Computed values

Crystal, Symmetry, Functional, Result, expt.
Cu3GeNa6O12Ti2, "Pc, monoclinic", r2SCAN+U, D_calc 3.51 g/cc; energy relative to competing phases 97 meV/atom, -
rock-salt LaN, Fm-3m, r2SCAN, D_calc 6.80 g/cc; energy relative to competing phases 12 meV/atom; cohesive energy 5.88 eV atom⁻¹, "density 6.85 g/cm³, cohesive energy 1205 kJ/mol, or 6.244 eV per atom (heats of formation)"